First-principles data

[harmonic transition-state theory on r2SCAN+rVV10//rev-vdW-DF2] reaction Ru(acac)2(CO)2* → Ru(acac)(CO)2* + acac* on Al-terminated RuAl(100) precovered with 14.9 Al per nm², 1.61 nm² cell, acac: acetylacetonate (remark: the same calculation in rev-vdW-DF2 missed its lab check on clean surfaces' barriers; the program warned about an electronic state; an adsorbed state may be short-lived; the layer is metastable; DFT didn't follow the whole path; may be too fast, as any rise to the separated fragments isn't counted): log10(k_f/s⁻¹) at 200 °C = 9.2, log10(k_f/s⁻¹) at 300 °C = 9.9, log10(k_f/s⁻¹) at 400 °C = 10.4